First-principles data

compound & symmetry & theory & shear modulus G [GPa] & modulus of elasticity [GPa] \\
\hline
cubic W$_{2}$HfO$_{8}$ & - & PBEsol & 32 & 87 \\
Al$_{2}$In$_{2}$PtPd$_{7}$ & Pmm2 & r2SCAN+rVV10 & 57 & 154 \\